[r²SCAN+rVV10] free-standing ZrO2 slab (parent phase: tetragonal P42/nmc, orientation: (100), cation layers: 8), bare surfaces, 2 × 1 lateral supercell, indices for lattice parameters 3.6, 3.6 and 5.2 Å (remark: not checked against measurements; it may have no barrier to the lower form; only metastable): mean bond length of O bound to 1 cation (at the face with the higher vacuum level) = 1.75 Å, mean Bader charge of O bound to 1 cation (at the face with the higher vacuum level) = -1.05 e, average bond length d_avg of O coordinated to 2 metal atoms at the surface with higher E_vac = 2.07 Å, mean net atomic charge from Bader analysis for oxygen bonded to 2 cations at the surface with the higher vacuum energy level = -1.31 e, average bond length d_avg of O coordinated to 3 metal atoms at the surface with higher E_vac = 2.12 Å, mean net atomic charge from Bader analysis for oxygen bonded to 3 cations at the surface with the higher vacuum energy level = -1.31 e
[DD-r²SCAN] argutite (germanium(IV) oxide), Fe atom occupying a Ge lattice site, lowest-energy configuration for each charge state (remark: the supercell may bias an open shell's anisotropy; not checked against measurements): P_min (q = -1, EF at VBM), lowest principal value of the elastic dipole tensor Pij (P > 0 for expansion) = 4.9 eV, median eigenvalue of Pij for q = -1 and EF = Ev (positive = lattice expansion) = 10.5 eV, elastic dipole tensor, max. principal value (q = -1, EF at VBM, > 0 for expansion) = 11.1 eV
[LDA] polar orthorhombic (Pca21) Hf0.5Zr0.5O2 with Sc on 12.5% of the cation sites and Mo on 6.25% of the cation sites, zero external stress, single Hf13Zr13Sc4Mo2O64 SQS cell, concerted ferroelectric switching via tetragonal geometry (remark: not checked against measurements): ΔEsw (switching barrier) = 37.7 meV per formula unit, relative energy of the reversed state (initial state = 0, dopants not redistributed) = 2.4 meV per formula unit, Ps = ΔP/2 along the c axis = 54.0 μC/cm²
[r²SCAN+rVV10 with HSE06 band edges] wurtzite cadmium monosulfide, Pd interstitial defect (remark: a lower state may be missing; a further charge may be stable): minimum stable charge state = 0.00 e